DFT results

## 2H β-GaSe
r²SCAN+rVV10 results
density ρ: 5.02 g/cc
formation energy with respect to competing phases: -90 meV/atom
E_coh: 3.54 eV atom⁻¹
measured: density 5.03 g/cm³ (hexagonal)